Simulation summary

| crystal | symmetry | case | method | remark | result |
|---|---|---|---|---|---|
| orthorhombic ordered MnAl₁.₅Ga₁.₅ | C222, #21 | - | SevenNet-0 (machine-learned potential) | - | highest Γ-point phonon frequency of the simulation cell 340.9 cm-1; enthalpy of mixing ΔH_mix from the I4/mmm end members MnAl₃ and MnGa₃ -2.611 meV/atom |
| rhombohedral Ti₃NbN | R3̄m, #166 | vanadium substitutional on niobium, 1 in every 7 substituted | HSE | - | energy of substitution 0.16 eV |
| monoclinic In₃GaAs₂Sb₂ | C2/m, #12 | - | r2SCAN-L | doubtful: it includes the strain energy of another functional's geometry | heat of formation -0.03 eV per atom |
| cubic Ca₃AlO | Pm3̄m, #221 | - | GAM | - | compression modulus 57 GPa |
| hexagonal NiRu₇ | P6̄m2, #187 | - | GGA-PBEsol | - | volume per atom 13.0 Å^3/atom |
| monoclinic YSc₄InN₆ | Pm, #6 | Zr_{Sc} (site 2 of 4), 1 in every 16 substituted | r²SCAN | - | energy of substitution 0.22 eV |
| cubic YHfCo₄ | F4̄3m, #216 | neutral Hf_{Y}, 24-atom supercell, elemental reference states | PET-OMat-S (machine-learned potential) | - | E_form -0.90 eV |
| tetragonal Fe₃CoNi₁₂ | P4/mmm, #123 | - | TM | - | mean density of states in a window of roughly ±0.4 eV centred on EF 0.914 states/eV per atom; spin polarization ratio near the Fermi energy -66.57 %; largest local magnetic moment (spin contribution) 2.940 Bohr magnetons |